First-principles data

r²SCAN+rVV10 gives Cu<sub>2</sub>O(110) with a MgTe<sub>2</sub>O<sub>5</sub>(110) overlayer, coincidence cell 2 an interface separation energy of 0.865 J m-2, a minimum atom–atom distance between film and substrate of 1.90 Å and an interface dipole Δ of 0.638 eV.
r²SCAN+rVV10 gives Zr<sub>9</sub>S<sub>2</sub>(110) with a Ca(110) overlayer an interface separation energy of 1.76 J m-2, a minimum atom–atom distance between film and substrate of 3.16 Å and a contact potential difference Φ(film) − Φ(substrate) of -0.625 eV.
r²SCAN+rVV10 predicts that AlInP<sub>2</sub>(100) [zincblende (110)] with a SrMg<sub>2</sub>As<sub>2</sub>(0001) overlayer has an interface separation energy of 0.909 J m-2, a minimum atom–atom distance between film and substrate of 2.46 Å and an interface dipole Δ of -1.14 eV.
r²SCAN+rVV10 gives BaWO<sub>4</sub>(001) with a LaPb<sub>3</sub>(100) overlayer (remark: this method failed a lab check: work of separation) an interface separation energy of 0.617 J m-2.
r²SCAN+rVV10 predicts that PbS(110) with a Cu<sub>2</sub>O(110) overlayer, coincidence cell 2 has an interface separation energy of 0.941 J m-2, a minimum atom–atom distance between film and substrate of 2.10 Å and an interface dipole Δ of 0.144 eV.
r²SCAN+rVV10 gives MgTe<sub>2</sub>(100) with a Cu(100) overlayer (remark: this method failed a lab check: work of separation) an interface separation energy of 1.20 J m-2.
r²SCAN+rVV10 gives MgAl<sub>2</sub>C<sub>2</sub>(10-11) with a WSe<sub>2</sub>(0001) overlayer, coincidence cell 3 an interface separation energy of 0.437 J m-2, a minimum atom–atom distance between film and substrate of 2.81 Å and an interface dipole Δ of 0.207 eV.
r²SCAN+rVV10 predicts that TiO<sub>2</sub>(100) (P4<sub>2</sub>/mnm) with a KErTe<sub>2</sub>(0001) overlayer, coincidence cell 2 has an interface separation energy of 0.468 J m-2, a minimum atom–atom distance between film and substrate of 2.61 Å and an interface dipole Δ of -3.46 eV.
r²SCAN+rVV10 predicts that Pmmn Cu3Ge(100) on Pnma YFeO3(110) (remark: this method failed a lab check: work of separation) has an interface separation energy of 1.04 J m-2.
r²SCAN+rVV10 gives Fd-3m PrPt2(110) on I-42d AgAlTe2(101) (remark: this method failed a lab check: work of separation) an interface separation energy of 1.73 J m-2.
r²SCAN+rVV10 gives hexagonal BN(0001) with a MgS(100) overlayer, coincidence cell 2 an interface separation energy of 0.322 J m-2, a minimum atom–atom distance between film and substrate of 3.53 Å and an interface dipole Δ of 0.307 eV.
r²SCAN+rVV10 predicts that Im-3m Na(100) on Fm-3m KF(100) (remark: this method failed a lab check: work of separation) has an interface separation energy of 0.180 J m-2.
r²SCAN+rVV10 predicts that CsO(010) with a GeSb<sub>2</sub>Te<sub>4</sub>(0001) overlayer has an interface separation energy of 0.391 J m-2, a minimum atom–atom distance between film and substrate of 3.55 Å and an interface dipole Δ of 1.83 eV.
r²SCAN+rVV10 gives Tl<sub>2</sub>BeF<sub>4</sub>(100) with an InGaO<sub>3</sub>(0001) overlayer an interface separation energy of 0.836 J m-2, a minimum atom–atom distance between film and substrate of 1.91 Å and an interface dipole Δ of 0.211 eV.
r²SCAN+rVV10 predicts that ZrGeO<sub>4</sub>(001) with a Pb(100) overlayer (remark: this method failed a lab check: work of separation) has an interface separation energy of 0.362 J m-2.
r²SCAN+rVV10 gives P-3m1 PtSe2(0001) on P6/mmm TaB2(0001) an interface separation energy of 2.20 J m-2, a minimum atom–atom distance between film and substrate of 2.54 Å and a contact potential difference Φ(film) − Φ(substrate) of 0.0185 eV.
r²SCAN+rVV10 predicts that FeSn(0001) with an Al(111) overlayer has an interface separation energy of 3.07 J m-2, a minimum atom–atom distance between film and substrate of 2.46 Å and a contact potential difference Φ(film) − Φ(substrate) of -0.566 eV.
r²SCAN+rVV10 gives Cu(111) with a Pd<sub>2</sub>Ge(10-11) overlayer, coincidence cell 3 an interface separation energy of 2.55 J m-2, a minimum atom–atom distance between film and substrate of 2.42 Å and a contact potential difference Φ(film) − Φ(substrate) of -0.351 eV.
r²SCAN+rVV10 predicts that Ru(0001) with a Ti<sub>2</sub>GaC(0001) overlayer has an interface separation energy of 5.53 J m-2, a minimum atom–atom distance between film and substrate of 2.49 Å and a contact potential difference Φ(film) − Φ(substrate) of -0.346 eV.
r²SCAN+rVV10 gives Cr(110) on TiAl-ended Ti3AlC(111) (antiperovskite structure) a work of interfacial separation per unit area of 4.44 J m-2, a work of adhesion (limited to the metal's work of cohesion) of 4.44 J m-2, a θ<sub>c</sub> of 65.4 ° and an interfacial distance of 2.24 Å.
r²SCAN+rVV10 gives Mo(110) with a FePt(100) overlayer an interface separation energy of 4.82 J m-2, a minimum atom–atom distance between film and substrate of 2.60 Å and a contact potential difference Φ(film) − Φ(substrate) of -0.0179 eV.
r²SCAN+rVV10 predicts that AlSb(100) with a LaOF(001) overlayer has an interface separation energy of 0.989 J m-2, a minimum atom–atom distance between film and substrate of 1.78 Å and an interface dipole Δ of -1.72 eV.
r²SCAN+rVV10 gives AlGaN<sub>2</sub>(100) [wurtzite (11-20)] with a CoSi<sub>2</sub>(110) overlayer (remark: this method failed a lab check: work of separation) an interface separation energy of 2.36 J m-2.
r²SCAN+rVV10 gives Te(10-10) with an orthorhombic perovskite BaTiO<sub>3</sub>(100) overlayer an interface separation energy of 0.449 J m-2, a minimum atom–atom distance between film and substrate of 2.54 Å and an interface dipole Δ of 0.311 eV.
r²SCAN+rVV10 gives body-centered cubic W(100) with a PdGe(101) overlayer an interface separation energy of 4.31 J m-2, a minimum atom–atom distance between film and substrate of 2.48 Å and a contact potential difference Φ(film) − Φ(substrate) of 0.426 eV.
r²SCAN+rVV10 predicts that P-3m1 Rb2PtC2(10-10) on P63/mmc MoS2(0001) has an interface separation energy of 0.334 J m-2, a minimum atom–atom distance between film and substrate of 3.33 Å and an interface dipole Δ of -2.29 eV.
r²SCAN+rVV10 predicts that P-1 In4Sn3O12(001) on R-3m NaHoS2(0001) has an interface separation energy of 0.764 J m-2, a minimum atom–atom distance between film and substrate of 2.13 Å and an interface dipole Δ of 2.54 eV.
r²SCAN+rVV10 gives ZnGa<sub>2</sub>Se<sub>4</sub>(100) with an AlGaAs<sub>2</sub>(001) [zincblende (100)] overlayer an interface separation energy of 0.648 J m-2, a minimum atom–atom distance between film and substrate of 2.51 Å and an interface dipole Δ of -0.236 eV.
r²SCAN+rVV10 predicts that Fm-3m ScS(100) on Fm-3m ScSe(100) has an interface separation energy of 0.553 J m-2, a minimum atom–atom distance between film and substrate of 2.85 Å and a contact potential difference Φ(film) − Φ(substrate) of -0.210 eV.
r²SCAN+rVV10 gives R-3m LiCoO2(0001) on P63/mmc WSe2(0001) an interface separation energy of 0.430 J m-2, a minimum atom–atom distance between film and substrate of 2.86 Å and an interface dipole Δ of -1.43 eV.
r²SCAN+rVV10 gives the NaB(OH)<sub>4</sub> bilayer a separation work of 0.553 J m-2, a shear stiffness of 20.0 GPa/nm and a van der Waals gap (nucleus to nucleus) of 0.00793 Å.
r²SCAN+rVV10 predicts that Sr<sub>3</sub>Ti<sub>2</sub>O<sub>7</sub>(001) with a ZnSe(100) overlayer has an interface separation energy of 1.06 J m-2, a minimum atom–atom distance between film and substrate of 1.93 Å and an interface dipole Δ of 2.56 eV.